DFT results

the tetragonal W4Ta5 (110) surface (I4/mmm, No. 139) (6.8 Å slab) was studied in HISS, where its work function equals 5.1 eV.